When a Si dangling bond (backed by two Si and one O) (charge +1; 1.0 Å into the Si from the interface; nearest its centre are Si at 0.0 Å, O at 1.6 Å and Si at 2.3 Å) in a stack of SiO2 on Si(001) under 1.5% biaxial compression is calculated with PBEsol on HSE06 geometries (remark: atoms' shifts narrowly missed their lab check; one small model of the interface), the defect-induced initial-state Si 2p CLS of a single atom at 3.4 Å from the centre of the defect is 0.44 eV, the defect-induced initial-state Si 2p CLS of a single atom at 3.6 Å from the centre of the defect is 0.52 eV, the mean initial-state Si 2p core-electron binding energy shift (ΔCEBE) induced by the defect on 3 atoms lying 3.8 Å from its centre, the lower in value of 2 classes at that radius is 0.34 eV, the defect-induced chemical shift of the silicon 2p binding energy (initial state, one atom, higher-valued of 2 environments at 3.8 Å from the defect centre) is 0.43 eV, the initial-state O 1s core-level shift (CLS) in binding energy due to the defect for a single atom at 3.8 Å from its centre (lower in value of 2 inequivalent sites there) is 0.33 eV and the defect-induced chemical shift of the oxygen 1s binding energy (initial state, one atom, higher-valued of 2 environments at 3.8 Å from the defect centre) is 0.51 eV.